According to B3LYP-D4/C-PCM, the Si-O scission intermediate (SiO2 model cluster: Si(OSiH3)2(OCH3)-OSiH3, etching species: HF2⁻, solvent: water) (3 further explicit waters, etchant at 1 mol/L, associative path; at this point: adduct) has a Si–O(leaving group) distance of 1.673 Å, an internuclear separation R(Si–F) of the new bond of 1.757 Å and an entering group–reaction centre–leaving group bond angle of 89 °.
At the B3LYP-D4/C-PCM level, the second intermediate in the aqueous cleavage of the Si-O bond of SiF3-OSi(OH)3 (a cluster model of SiO2) by F⁻ with NH4⁺ (3 further explicit waters, etchant at 1 mol/L, its parts already together, associative path; at this point: adduct) shows a Si–O(leaving group) distance of 1.712 Å.
According to B3LYP-D4/C-PCM, the third transition state in the aqueous cleavage of the Si-O bond of Si(OSiH3)(OH)2-OSiH3 (a cluster model of SiO2) by water (helped by NH4⁺) (3 further explicit waters, etchant at 1 mol/L, associative path; at this point: H transfer) has a Si–O(leaving group) distance of 1.878 Å and an imaginary frequency magnitude of 554 1/cm.
According to B3LYP-D4/C-PCM, the second intermediate in the aqueous cleavage of the Si-O bond of Si(OH)F2-OSiH3 (a cluster model of SiO2) by two HF (3 further explicit waters, etchant at 1 mol/L, its parts already together, associative path; at this point: adduct) has a Si–O(leaving group) distance of 1.875 Å.
At the B3LYP-D4/C-PCM level, the third transition state in the aqueous cleavage of the Si-O bond of SiF3-OSiH3 (a cluster model of SiO2) by two HF (3 further explicit waters, etchant at 1 mol/L, its parts already together, associative path; at this point: Si-O breaks and H transfer) shows a Si–O(leaving group) distance of 2.529 Å and an imaginary frequency magnitude of 40 1/cm.
At the B3LYP-D4/C-PCM level, the first transition state in the aqueous cleavage of the Si-O bond of Si(OH)3-OAl(OH)2(H2O) (a cluster model of a silicate of Al) by water (3 further explicit waters, in pure water, associative path; at this point: Si-O forms and H transfer) shows a Si–O(leaving group) distance of 1.750 Å, an imaginary frequency magnitude of 145 1/cm, an interatomic distance r(Si-O) for the developing bond of 2.308 Å and an angle between the forming bond and the leaving-group bond of 180 °.
At the B3LYP-D4/C-PCM level, the 1st TS for Si-O cleavage with OH⁻(aq) as the etching species and the Si(OH)2F-OSi(OH)3 cluster standing in for SiO2 (2 further explicit waters, etchant at 1 mol/L, associative path; at this point: Si-O forms and H transfer) shows a Si–O(leaving group) distance of 1.651 Å, an imaginary frequency magnitude of 351 1/cm, an interatomic distance r(Si-O) for the developing bond of 1.984 Å and an angle between the forming bond and the leaving-group bond of 87 °.
According to B3LYP-D4/C-PCM, the second saddle point along the reaction coordinate for Si–O cleavage by HF2⁻ in water (SiO2 modeled as a Si(OH)3-OSiF3 cluster) (3 further explicit waters, etchant at 1 mol/L, associative path; at this point: Si-O breaks and H transfer) has a Si–O(leaving group) distance of 2.345 Å and an imaginary frequency magnitude of 119 1/cm.
According to ωB97X-D3(BJ), the transition state of the gas-phase reaction Hf(CH3O)3Cp + cyclo[OSiH2OSiH2] → Hf(OSiH2OSiH2OCH3)(CH3O)2Cp (singlet path, step 2 of 2; second reactant: a molecular model of a siloxane ring of two Si; surface modeled: silica) has a Si-O bond distance (bond that forms during the reaction) of 1.81 Å and a Mayer bond order (MBO) of the Si–O bond created during the reaction of 0.68.
At the B3LYP-D4/C-PCM level, the fourth transition state in the aqueous cleavage of the Si-O bond of SiF3-OSiH3 (a cluster model of SiO2) by H2PO4⁻ (3 further explicit waters, etchant at 1 mol/L, associative path; at this point: H transfer) shows a Si–O(leaving group) distance of 1.847 Å and an imaginary frequency magnitude of 635 1/cm.
At the B3LYP-D4/C-PCM level, the second transition state in the aqueous cleavage of the Si-O bond of SiF-O at a corner of the cage Si4O6, whose other corners bear H (a cluster model of SiO2) by H3PO4 (3 further explicit waters, etchant at 1 mol/L, associative path; at this point: Si-O forms) shows a Si–O(leaving group) distance of 1.693 Å, an imaginary frequency magnitude of 58 1/cm, an interatomic distance r(Si-O) for the developing bond of 3.108 Å and an angle between the forming bond and the leaving-group bond of 177 °.
At the B3LYP-D4/C-PCM level, the third intermediate in the aqueous cleavage of the Si-O bond of SiF3-OSi(OH)3 (a cluster model of SiO2) by water (helped by H3PO4) (3 further explicit waters, etchant at 1 mol/L, associative path; at this point: adduct) shows a Si–O(leaving group) distance of 1.943 Å.
At the B3LYP-D4/C-PCM level, the intermediate in the aqueous cleavage of the Si-O bond of Si(CH3)2F-OSiH3 (a cluster model of a low-k organosilicate) by HF (3 further explicit waters, etchant at 1 mol/L, associative path; at this point: adduct) shows a Si–O(leaving group) distance of 1.708 Å.
At the B3LYP-D4/C-PCM level, Int2 (SiF3-OSiH3 + NH3, Si–O cleavage, SiO2 cluster model, aq.) (3 further explicit waters, etchant at 1 mol/L, associative path; at this point: adduct) shows a Si–O(leaving group) distance of 1.720 Å, an internuclear separation R(Si–N) of the new bond of 1.946 Å and an entering group–reaction centre–leaving group bond angle of 177 °.
At the B3LYP-D4/C-PCM level, the second transition state in the aqueous cleavage of the Si-O bond of Si(C(CH3)3)(OH)2-OSiH3 (a cluster model of a low-k film or a silane's monolayer) by OH⁻ (3 further explicit waters, etchant at 1 mol/L, associative path; at this point: Si-O breaks) shows a Si–O(leaving group) distance of 2.208 Å and an imaginary frequency magnitude of 180 1/cm.
According to B3LYP-D4/C-PCM, the first transition state in the aqueous cleavage of the Si-O bond of Si((CH2)3NH2)(OH)2-OSiH3 (a cluster model of a low-k film or a silane's monolayer) by HF (3 further explicit waters, etchant at 1 mol/L, associative path; at this point: Si-F forms) has a Si–O(leaving group) distance of 1.683 Å, an imaginary frequency magnitude of 146 1/cm, an interatomic distance r(Si-F) for the developing bond of 2.215 Å and an angle between the forming bond and the leaving-group bond of 174 °.
According to B3LYP-D4/C-PCM, the fourth intermediate in the aqueous cleavage of the Si-O bond of Si(NHSiH3)2(OH)-OSiH3 (a cluster model of silicon oxynitride) by H3PO4 (3 further explicit waters, etchant at 1 mol/L, associative path; at this point: adduct) has a Si–O(leaving group) distance of 1.765 Å.
According to B3LYP-D4/C-PCM, the first intermediate (IM1) of the aqueous SiF3-OSi(OH)3 + HCl reaction (Si–O cleavage, SiO2 cluster model) (3 further explicit waters, etchant at 1 mol/L, its parts already together, associative path; at this point: adduct) has a Si–O(leaving group) distance of 1.706 Å, an internuclear separation R(Si–Cl) of the new bond of 2.349 Å and an entering group–reaction centre–leaving group bond angle of 90 °.
At the B3LYP-D4/C-PCM level, the first intermediate in the aqueous cleavage of the Si-O bond of Si(OH)2F-OSi(OH)3 (a cluster model of SiO2) by water (helped by H2PO4⁻) (3 further explicit waters, etchant at 1 mol/L, associative path; at this point: adduct) shows a Si–O(leaving group) distance of 1.654 Å.
According to B3LYP-D4/C-PCM, the second transition state in the aqueous cleavage of the Si-O bond of Si(CH3)2F-OSiH3 (a cluster model of a low-k organosilicate) by OH⁻ (3 further explicit waters, etchant at 1 mol/L, associative path; at this point: Si-O breaks) has a Si–O(leaving group) distance of 2.326 Å and an imaginary frequency magnitude of 125 1/cm.
At the B3LYP-D4/C-PCM level, the first transition state in the aqueous cleavage of the Si-O bond of Si(OH)3-OSi(OH)3 (a cluster model of SiO2) by OH⁻ (3 further explicit waters, etchant at 1 mol/L, associative path; at this point: Si-O forms and H transfer) shows a Si–O(leaving group) distance of 1.675 Å, an imaginary frequency magnitude of 725 1/cm, an interatomic distance r(Si-O) for the developing bond of 1.899 Å and an angle between the forming bond and the leaving-group bond of 89 °.
At the B3LYP-D4/C-PCM level, the aqueous species Si(NHSiH3)2(OH)–OSiH3 (reactant, before attack at the bond written as a dash) shows a Si–O(leaving group) distance of 1.642 Å.
According to B3LYP-D4/C-PCM, the second transition state in the aqueous cleavage of the Si-O bond of Si(OH)3-OB(OH)3⁻ (a cluster model of borosilicate glass) by HF (3 further explicit waters, etchant at 1 mol/L, associative path; at this point: Si-O breaks) has a Si–O(leaving group) distance of 2.215 Å and an imaginary frequency magnitude of 153 1/cm.
According to B3LYP-D4/C-PCM, the third intermediate in the aqueous cleavage of the Si-O bond of SiF3-OSi(OH)3 (a cluster model of SiO2) by H3PO4 with H3O⁺ (3 further explicit waters, etchant at 1 mol/L, its parts already together, associative path; at this point: adduct) has a Si–O(leaving group) distance of 1.936 Å.
At the B3LYP-D4/C-PCM level, aqueous Si(OH)2-O in the ring Si(OH)2O(SiH2O) (reactant, before attack at the bond written as a dash) shows a Si–O(leaving group) distance of 1.675 Å.
At the B3LYP-D4/C-PCM level, the third transition state in the aqueous cleavage of the Si-O bond of SiF3-OGe(OH)3 (a cluster model of SiGe's oxide) by HF2⁻ (3 further explicit waters, etchant at 1 mol/L, associative path; at this point: Si-O breaks) shows a Si–O(leaving group) distance of 3.148 Å and an imaginary frequency magnitude of 53 1/cm.
According to B3LYP-D4/C-PCM, the second intermediate in the aqueous cleavage of the Si-O bond of SiF3-OSi(OH)3 (a cluster model of SiO2) by water (helped by H2SO4) (3 further explicit waters, etchant at 1 mol/L, its parts already together, associative path; at this point: adduct) has a Si–O(leaving group) distance of 1.650 Å.
According to B3LYP-D4/C-PCM, the third intermediate in the aqueous cleavage of the Si-O bond of Si(OSiH3)F2-OSiH3 (a cluster model of SiO2) by HO2⁻ (keeping its O-O bond) (3 further explicit waters, etchant at 1 mol/L, associative path; at this point: adduct) has a Si–O(leaving group) distance of 2.006 Å.
At the B3LYP-D4/C-PCM level, the second intermediate in the aqueous cleavage of the Si-O bond of SiF3-OSO2OH (a cluster model of SiO2 in sulfuric acid) by OH⁻ (3 further explicit waters, etchant at 1 mol/L, associative path; at this point: adduct) shows a Si–O(leaving group) distance of 1.775 Å.
At the B3LYP-D4/C-PCM level, the second transition state in the aqueous cleavage of the Si-O bond of Si(OSiH3)2Cl-OSiH3 (a cluster model of SiO2) by HF (3 further explicit waters, etchant at 1 mol/L, associative path; at this point: H transfer) shows a Si–O(leaving group) distance of 1.847 Å and an imaginary frequency magnitude of 244 1/cm.
According to B3LYP-D4/C-PCM, the third transition state in the aqueous cleavage of the Si-O bond of Si(OSiH3)2(OH)-OSiH3 (a cluster model of SiO2) by HF with H3O⁺ (3 further explicit waters, etchant at 1 mol/L, its parts already together, associative path; at this point: Si-O breaks) has a Si–O(leaving group) distance of 2.234 Å and an imaginary frequency magnitude of 106 1/cm.
According to B3LYP-D4/C-PCM, the third transition state in the aqueous cleavage of the Si-O bond of Si(OH)3-OB(OH)2 (a cluster model of borosilicate glass) by water (3 further explicit waters, in pure water, associative path; at this point: Si-O breaks and H transfer) has a Si–O(leaving group) distance of 1.899 Å and an imaginary frequency magnitude of 677 1/cm.